Calculated properties

[r²SCAN] Hf₄PS₅ [No. 12]: resistivity times mean free path along worst axis = 74.8 ×10⁻¹⁶ Ω m²
[r²SCAN] Mg₅Pt₆Ta [No. 65]: resistivity times mean free path along worst axis = 34.0 ×10⁻¹⁶ Ω m²
[r²SCAN] Co₈GaMn₄Si₃ [No. 166]: resistivity times mean free path along worst axis = 19.8 ×10⁻¹⁶ Ω m², spin polarisation of current = 97 %
[r²SCAN] CuLaSc₂ [No. 123]: resistivity times mean free path along worst axis = 20.3 ×10⁻¹⁶ Ω m²
[r²SCAN] PTiV₂ [No. 63]: resistivity times mean free path along worst axis = 15.9 ×10⁻¹⁶ Ω m²
[r2SCAN+rVV10] CaIn₂Sb [No. 123]: resistivity times mean free path along worst axis = 14.7 ×10⁻¹⁶ Ω m²
[r²SCAN] AuIn₃Pd₂Y₃ [No. 189]: resistivity times mean free path along worst axis = 29.4 ×10⁻¹⁶ Ω m²
[r²SCAN] Ru₃Si₂V [No. 123]: resistivity times mean free path along worst axis = 53.5 ×10⁻¹⁶ Ω m², spin polarisation of current = 20 %
[r²SCAN] CaMg5Rh2 [Immm]: resistivity times mean free path along worst axis = 20.4 ×10⁻¹⁶ Ω m²
[r²SCAN] Ni2PdGe2 [Immm]: resistivity times mean free path along worst axis = 15.4 ×10⁻¹⁶ Ω m²
[r²SCAN] Au₂NPdSr₆ [No. 14]: resistivity times mean free path along worst axis = 50.7 ×10⁻¹⁶ Ω m²
[r²SCAN] Ca₂LaSi₄ [No. 71]: resistivity times mean free path along worst axis = 34.8 ×10⁻¹⁶ Ω m²